First-principles data

compound & symmetry & method & surface energy [J/m2] \\
\hline
(0001)-oriented BaLuCu$_4$ surface & P6/mmm & r²SCAN & 0.8 \\